DFT results

C₁₄H₂₈N₂O₈ in P-1, #2 by r2SCAN+rVV10 shifted to the HSE06 gap -> refractive index at 589 nm (at 35° from b) 1.52, refractive index at 589 nm (at 37° from c) 1.59, refractive index at 589 nm (at 53° from a) 1.68
Pb₆LaO₇Br in Cmcm, #63 by r2SCAN+rVV10 shifted to the HSE06 gap -> refractive index at 589 nm (along a) 2.43, refractive index at 589 nm (along b) 2.44, refractive index at 589 nm (along c) 2.51
CsIrPbH₆ (cesium iridium lead hydride) in P3m1, #156 by r2SCAN shifted to the HSE06 gap -> refractive index at 589 nm (across c) 2.39, refractive index at 589 nm (along c) 2.05
CsAtCl6 in R-3m by r2SCAN shifted to the HSE06 gap + spin-orbit coupling -> refractive index at 589 nm (across c) 2.72, refractive index at 589 nm (along c) 2.88
C14H14ClN3O in P-1 by r2SCAN+rVV10 shifted to the HSE06 gap -> refractive index at 589 nm (at 43° from a) 1.69, refractive index at 589 nm (at 23° from b) 1.80, refractive index at 589 nm (at 34° from c) 2.01
C₁₅H₉Br₃N₂O₂ in P1, #1 by r2SCAN+rVV10 shifted to the HSE06 gap -> refractive index at 589 nm (at 45° from c) 1.78, refractive index at 589 nm (at 39° from b) 1.87, refractive index at 589 nm (along a) 2.04
ScNpZrO₆ (scandium neptunium zirconium oxide) in P4₂nm, #102 by r2SCAN shifted to the HSE06 gap -> refractive index at 589 nm (across c) 2.05, refractive index at 589 nm (along c) 2.21
CaFe₂SnO₆ (calcium iron tin oxide) in R3, #146 by r2SCAN+U shifted to the HSE06 gap -> refractive index at 589 nm (across c) 2.22, refractive index at 589 nm (along c) 2.16
Li2ReH9 in Cm by r2SCAN shifted to the HSE06 gap -> refractive index at 589 nm (at 30° from c) 1.87, refractive index at 589 nm (at 36° from a) 1.89, refractive index at 589 nm (along b) 1.91
C₁₈H₂₀Cl₆N₂Si₂ in P-1, #2 by r2SCAN+rVV10 shifted to the HSE06 gap -> refractive index at 589 nm (at 42° from a) 1.67, refractive index at 589 nm (at 18° from b) 1.78, refractive index at 589 nm (at 50° from c) 1.81
C₁₁H₁₁NO₂ in P2₁, #4 by r2SCAN+rVV10 shifted to the HSE06 gap -> refractive index at 589 nm (along b) 1.69, refractive index at 589 nm (at 43° from a) 1.76, refractive index at 589 nm (at 29° from c) 1.85
Pr₃IrO₇ (praseodymium iridium oxide) in Cmcm, #63 by r2SCAN shifted to the HSE06 gap -> refractive index at 589 nm (along a) 2.46, refractive index at 589 nm (along b) 2.47, refractive index at 589 nm (along c) 2.80
Li₂NiW₂O₈ (lithium nickel tungsten oxide) in P-1, #2 by r2SCAN+U shifted to the HSE06 gap -> refractive index at 589 nm (at 33° from c) 2.12, refractive index at 589 nm (at 30° from a) 2.20, refractive index at 589 nm (at 57° from b) 2.26
K₃NpO₂F₅ in I4₁/a, #88 by r2SCAN shifted to the HSE06 gap -> refractive index at 589 nm (across c) 1.57, refractive index at 589 nm (along c) 1.51
Ni₂O(BO₃) in Pnma, #62 by r2SCAN+U shifted to the HSE06 gap -> refractive index at 589 nm (along a) 2.56, refractive index at 589 nm (along b) 2.18, refractive index at 589 nm (along c) 2.10
RbSrTiF6 in Imma by r2SCAN+U shifted to the HSE06 gap -> refractive index at 589 nm (along a) 1.45, refractive index at 589 nm (along b) 1.48, refractive index at 589 nm (along c) 1.48